Computed values

According to DFT (PBE), Fe on the Mn site in hexagonal MnB₂ in P6/mmm, #191 (on 1 of 8 sublattice sites) (remark: doubtful: it includes the strain energy of another functional's geometry) has a substitution energy of 0.9 eV.